{"compound": "La3GeSe2", "space_group": "Immm", "method": "r²SCAN+rVV10", "unscreened plasma energy of free electrons [eV]": 3.44, "least unscreened plasma energy over polarisations [eV]": 3.29, "lowest plasmon [eV]": 11.78, "sunlight absorbed by an opaque piece [%]": 65, "daylight through a 10 nm film [%]": 52, "width of hyperbolic range [eV]": 0.00}